DFT results

DFT (PBE) gives Cu (space group P4132, no. 213) a density of states within about 0.4 eV of the Fermi energy of 0.340 states/eV per atom.